{"compound": "Cd2InBiO6", "space_group": "R3", "method": "SevenNet-0 (machine-learned potential)", "volume [Å³ per atom]": 14.0}
{"compound": "Zr4Pd5In", "space_group": "P4/mmm", "method": "r2SCAN+SOC", "density of states within about 0.2 eV of the Fermi level [states/eV per atom]": 0.912}
{"compound": "ordered Mg0.5Hg0.5GeP2", "space_group": "I-4", "system": "ε_[001] = -1.2%, uniaxial", "method": "WC", "hole mass (harmonic mean over directions) [m_e]": 0.236}
{"compound": "NiAuIn4", "space_group": "P4/mmm", "method": "PET-OMat-S (machine-learned potential)", "volume [Å³ per atom]": 22.3}
{"compound": "MnFe2SiGe", "space_group": "Pmma", "method": "r2SCAN meta-GGA", "volume [Å³ per atom]": 13.3}
{"compound": "ZrAl2", "space_group": "P6222", "method": "MS-B86bl", "volume [Å³ per atom]": 19.3}
{"compound": "NbRu4Al3", "space_group": "Cmmm", "method": "HISS", "volume [Å³ per atom]": 13.6}
{"compound": "Ti3S4Te2", "space_group": "P-3m1", "method": "HSE06+D3(BJ)", "computed band gap [eV]": 0.00}
{"compound": "BaLa2Co", "space_group": "R-3m", "method": "HSE06 hybrid DFT", "elastic Debye temperature [K]": 116.7}
{"compound": "Ba3ZrTi2O9", "space_group": "Pmm2", "method": "DFT (PBEsol)", "electron effective mass [electron masses]": 0.71}
{"compound": "ordered Y2Te0.75Se0.25", "space_group": "Amm2", "method": "r2SCAN meta-GGA", "lowest optical phonon at the zone centre (negative if imaginary) [cm⁻¹]": 39.23}
{"compound": "ordered TaMoS3.5Te0.5", "space_group": "P3m1", "system": "ε_[1-100] = +1%, uniaxial", "method": "HSE06+D3(BJ)", "density of states within about 0.4 eV of the Fermi level [states/eV per atom]": 0.284}
{"compound": "MgScIn6", "space_group": "P4/mmm", "method": "SOGGA11", "volume [Å³ per atom]": 25.0}
{"compound": "TiRhAuSn", "space_group": "F-43m", "system": "on the lattice of TiRhCuSn", "method": "DFT (PBEsol)", "density of states within about 0.2 eV of the Fermi level [states/eV per atom]": 0.691, "mean Fermi velocity [10⁵ m/s]": 3.084}
{"compound": "MgSc3O", "space_group": "Pm-3m", "method": "r2SCAN meta-GGA", "volume [Å³ per atom]": 18.1}
{"compound": "NaHg2InS4", "space_group": "Cm", "system": "lattice parameters set to AgHg2InS4 values", "method": "r2SCAN meta-GGA", "median energy of the optical transitions [eV]": 5.090}
{"compound": "Hf2CoCu3Al2", "space_group": "P3m1", "system": "ε_[11-20] = -1.6%, uniaxial", "method": "MACE-MPA-0 (machine-learned potential)", "volume [Å³ per atom]": 15.0}
{"compound": "MgPd5Cd2", "space_group": "I4/mmm", "method": "r2SCAN meta-GGA", "bulk modulus [GPa]": 135}
{"compound": "GaSbSe", "space_group": "Cm", "method": "HSE06 hybrid DFT", "computed band gap [eV]": 1.80}
{"compound": "Mn4CoIr7Al4", "space_group": "P-43m", "method": "SevenNet-0 (machine-learned potential)", "lowest optical phonon at the zone centre (negative if imaginary) [cm⁻¹]": 48.42}
{"compound": "InGa2BP4", "space_group": "R3m", "system": "on the lattice of InGa2BAs4", "method": "r2SCAN meta-GGA", "mean distance to the nearest neighbour [Å]": 2.325, "mean distance from the P site to its first shell of neighbours [Å]": 2.404}
{"compound": "HfPt2S2Se4", "space_group": "P-3m1", "method": "TPSS", "remark": "doubtful: it includes the strain energy of another functional's geometry", "formation energy [eV per atom]": -0.75}
{"compound": "Si2C3", "space_group": "Imma", "method": "HSE06+D3(BJ)", "formation energy [eV per atom]": 0.50}
{"compound": "CaZrO3", "space_group": "Amm2", "system": "on the lattice of PbZrO3", "method": "HSE06+BSE", "median energy of the optical transitions [eV]": 7.347}
{"compound": "ZrMo3V2N6", "space_group": "P3m1", "method": "r2SCAN+rVV10", "density of states within about 0.4 eV of the Fermi level [states/eV per atom]": 0.440}
{"compound": "AgCd2AlS4", "space_group": "Ama2", "method": "r2SCAN meta-GGA", "hole mass (harmonic mean over directions) [m_e]": 0.507, "energy relative to the I-42m order [meV/atom]": 66.74}
{"compound": "Pt2RhCo4Ni", "space_group": "P4/mmm", "method": "rVV10", "formation energy [eV per atom]": -0.01}
{"compound": "Nb6Mo", "space_group": "R-3", "method": "GFN1-xTB (tight binding)", "volume [Å³ per atom]": 18.6}
{"compound": "Zr4IrRhCo2", "space_group": "Amm2", "method": "DFT (PBEsol)", "lattice constant a [Å]": 4.230, "lattice constant b [Å]": 3.303, "lattice constant c [Å]": 19.33, "density [g/cm³]": 9.563, "mean distance to the nearest neighbour [Å]": 2.689}
{"compound": "Ti2Mo2C3N", "space_group": "R-3m", "method": "HSE06 hybrid DFT", "remark": "without LO-TO splitting", "highest zone-center phonon [cm⁻¹]": 724}
{"compound": "hcp argon", "space_group": "P63/mmc", "system": "pressure: 4 GPa", "method": "DFT-LDA", "volume [Å³ per atom]": 23.4}
{"compound": "NbOBr2 (niobium oxide dibromide)", "space_group": "C2", "method": "r2SCAN+D3(BJ)", "remark": "doubtful", "hole mass (harmonic mean over directions) [m_e]": 8.297}